Calculated properties

Crystal, Symmetry, System, Functional, Remark, Result
alpha-Al2O3, R-3c, "Mg on Al's site next to Si on Al's site, charge +1, spin 1/2, about C1 symmetry, nucleus: Si with 6 O at 1.76 to 1.89 Å, part of the defect, 5.56 Å from the atom with the most spin", r2SCAN on HSE06 geometries, -, spin density integrated over the atom's Voronoi cell 0.000 electrons
wurtzite AlN, P63mc, "Hg on Al's site, charge +1, spin 1, about Cs symmetry, nucleus: Hg with 4 N at 2.11 to 2.26 Å, part of the defect, 2.26 Å from the atom with the most spin", r2SCAN on HSE06 geometries, -, spin density integrated over the atom's Voronoi cell 0.183 electrons
HfZrO4, Pc, "Ag on Hf's site, polar orthorhombic phase, Hf and Zr in alternate (001) planes, charge -2, spin 1/2, about C1 symmetry, nucleus: Zr with 7 O at 2.05 to 2.24 Å, 3.44 Å from the atom with the most spin", PBEsol on HSE06 geometries, -, spin density integrated over the atom's Voronoi cell -0.001 electrons
elemental silicon, -, "pair made of a substitutional Te atom and a substitutional S atom, charge +1, spin 1/2, about Cs symmetry, nucleus: Si with 1 S at 2.29 Å and 3 Si at 2.33 to 2.36 Å, 3.97 Å from the atom with the most spin", DD-PBE0 on HSE06 geometries, probably depends on the cell's size; sensitive to the k-mesh, spin density integrated over the atom's Voronoi cell 0.069 electrons
cubic yttrium sesquioxide, "Ia-3, cubic", "pair made of H at an interstitial site and a Zr-for-Y substitution, charge -1, spin 1/2, on the Y site with 6 O at a mean 2.28 Å, about C1 symmetry, nucleus: Y with 6 O at 2.25 to 2.35 Å, 3.78 Å from the atom with the most spin", HSE06, -, spin density integrated over the atom's Voronoi cell 0.064 electrons; l = 0 projected spin population in the atom's PAW sphere 0.001 electrons; integrated p spin density inside the atomic PAW sphere 0.009 electrons; d-projected spin magnetization within the atom's PAW sphere 0.031 electrons; f-orbital spin population in the atom's PAW sphere 0.003 electrons
monoclinic HfO2, P21/c, "Mg on Hf's site next to W on Hf's site, charge -1, spin 1/2, about C1 symmetry, nucleus: Hf with 7 O at 2.04 to 2.24 Å, 3.48 Å from the atom with the most spin", r2SCAN on HSE06 geometries, -, spin density integrated over the atom's Voronoi cell 0.002 electrons
4H-carborundum, "P6_3mc, hexagonal", "pair made of a vanadium-for-Si substitution and a S-for-C substitution, 4H polytype, charge +1, spin 1, on the quasi-cubic site of C and the quasi-cubic site of Si, about C3v symmetry, nucleus: C with 3 Si at 1.84 to 1.85 Å and 1 V at 1.98 Å, 1.98 Å from the atom with the most spin, mean of 3 alike", r2SCAN on HSE06 geometries, -, spin density integrated over the atom's Voronoi cell 0.004 electrons
HfSiO4, I41/amd, "Si on Hf's site next to a vacancy of Hf, charge 0, spin 1, about C1 symmetry, nucleus: Si with 4 O at 1.60 to 1.70 Å, 4.42 Å from the atom with the most spin", PBEsol on HSE06 geometries, -, spin density integrated over the atom's Voronoi cell -0.006 electrons
hexagonal lanthanum sesquioxide, -, "pair made of a F-for-O substitution and an Al-for-La substitution, charge 0, spin 1/2, on the O site with 6 La at a mean 2.73 Å, about C1 symmetry, nucleus: La with 7 O at 2.33 to 2.74 Å, 3.86 Å from the atom with the most spin", DD-PBE0 on HSE06 geometries, the cell is far too small for this state, spin density integrated over the atom's Voronoi cell 0.005 electrons
zinc-blende GaAs, F-43m, "Be on Ga's site next to a vacancy of As, charge -1, spin 1/2, about Cs symmetry, nucleus: Ga with 3 As at 2.49 Å, with the most spin", r2SCAN on HSE06 geometries, this charge is never the stable one, spin density integrated over the atom's Voronoi cell 0.397 electrons
gallium monophosphide, -, "Ti-for-Ga substitution, charge -1, spin 1, about Td symmetry, nucleus: Ti with 4 P at 2.45 Å, part of the defect and with the most spin", PBEsol on HSE06 geometries, -, spin density integrated over the atom's Voronoi cell 1.372 electrons
rutile tin(IV) oxide, -, "Mn-for-Sn substitution, charge -1, spin 2, about C2h symmetry, nucleus: Sn with 6 O at 2.01 to 2.09 Å, 3.16 Å from the atom with the most spin, mean of 2 alike", HSE06, -, spin density integrated over the atom's Voronoi cell 0.004 electrons; l = 0 projected spin population in the atom's PAW sphere 0.004 electrons; integrated p spin density inside the atomic PAW sphere 0.002 electrons
MgO, Fm-3m, "Hg on Mg's site, charge +2, spin 1, about Oh symmetry, nucleus: Hg with 6 O at 2.15 to 2.16 Å, part of the defect and with the most spin", DD-PBE0 on HSE06 geometries, -, spin density integrated over the atom's Voronoi cell 0.392 electrons
monoclinic zirconium(IV) oxide, "P2_1/c, monoclinic", "pair made of a Si-for-Zr substitution and a Nb-for-Zr substitution, charge 0, spin 1/2, about C1 symmetry, nucleus: Si with 4 O at 1.64 to 1.72 Å, part of the defect, 3.8 Å from the atom with the most spin", PBEsol on HSE06 geometries, -, spin density integrated over the atom's Voronoi cell 0.001 electrons
β-Ga2O3, C2/m, "Fe on Ga's site next to Mg on Ga's site, charge -1, spin 5/2, on the Ga site with 6 O at a mean 2.00 Å and the Ga site with 6 O at a mean 2.00 Å, about C1 symmetry, nucleus: O with 2 Ga at 1.84 to 1.97 Å, 1 Fe at 2.07 Å and 1 Mg at 2.14 Å, 2.07 Å from the atom with the most spin", r2SCAN on HSE06 geometries, -, spin density integrated over the atom's Voronoi cell 0.096 electrons
beta-trisilicon tetranitride, -, "pair made of a Hf-for-Si substitution and an Al-for-Si substitution, charge 0, spin 1/2, about Cs symmetry, nucleus: Si with 4 N at 1.69 to 1.76 Å, 3.63 Å from the atom with the most spin, mean of 2 alike", r2SCAN on HSE06 geometries, -, spin density integrated over the atom's Voronoi cell 0.000 electrons